Simulation summary

Task: estimate the r²SCAN result for an V atom dissolved interstitially in amorphous Ta36Si14N50 (geometry-optimized from the largest cavities, site average) (remark: this method missed its lab check; a learned potential made the glass; the glass settled further at some sites; other atoms move most in some hops; single hops understate the barrier to diffusion).
Answer: barrier of the easiest single hop 1.26 eV and solution energy at the easiest hop's saddle (against bulk V) 0.59 eV

Q: What does RPBE on r2SCAN geometries give for an extra Al atom in amorphous Ta4N (relaxed from the largest voids, mean over sites) (remark: the same calculation in r2SCAN missed its lab check; a learned potential made the glass; single hops understate the barrier to diffusion)?
A: The barrier of the easiest single hop is 1.98 eV and the solution energy at the easiest hop's saddle (against bulk Al) is 1.65 eV.

Task: estimate the RPBE on r2SCAN geometries result for an extra Ag atom in amorphous Ta50C25N25 (relaxed from the largest voids, mean over sites) (remark: the same calculation in r2SCAN missed its lab check; a learned potential made the glass; the glass settled further at some sites; single hops understate the barrier to diffusion).
Answer: barrier of the easiest single hop 1.67 eV and solution energy at the easiest hop's saddle (against bulk Ag) 3.64 eV

Q: What does RPBE on r2SCAN geometries give for an Ru atom dissolved interstitially in amorphous Ru50Ta50 (geometry-optimized from the largest cavities, site average) (remark: the same calculation in r2SCAN missed its lab check; a learned potential made the glass; single hops understate the barrier to diffusion)?
A: The barrier of the easiest single hop is 1.05 eV.

Q: What does RPBE on r2SCAN geometries give for an Rh atom dissolved interstitially in amorphous TaB2 (geometry-optimized from the largest cavities, site average) (remark: the same calculation in r2SCAN missed its lab check; a learned potential made the glass; other atoms move most in some hops; single hops understate the barrier to diffusion)?
A: The barrier of the easiest single hop is 1.72 eV and the solution energy at the easiest hop's saddle (against bulk Rh) is 1.63 eV.

Task: estimate the RPBE on r2SCAN geometries result for an Cu atom dissolved interstitially in amorphous MoN (geometry-optimized from the largest cavities, site average) (remark: the same calculation in r2SCAN missed its lab check; a learned potential made the glass; some hops end in hardly any well; single hops understate the barrier to diffusion).
Answer: barrier of the easiest single hop 0.83 eV and solution energy at the easiest hop's saddle (against bulk Cu) 1.94 eV

Q: What does RPBE on r2SCAN geometries give for an Ru atom dissolved interstitially in amorphous TaN (geometry-optimized from the largest cavities, site average) (remark: the same calculation in r2SCAN missed its lab check; a learned potential made the glass; some hops end in hardly any well; single hops understate the barrier to diffusion)?
A: The barrier of the easiest single hop is 1.46 eV and the solution energy at the easiest hop's saddle (against bulk Ru) is 2.34 eV.

Q: What does RPBE on r2SCAN geometries give for an Ti atom dissolved interstitially in amorphous Ti42C17N41 (geometry-optimized from the largest cavities, site average) (remark: the same calculation in r2SCAN missed its lab check; a learned potential made the glass; single hops understate the barrier to diffusion)?
A: The barrier of the easiest single hop is 1.34 eV and the solution energy at the easiest hop's saddle (against bulk Ti) is -0.35 eV.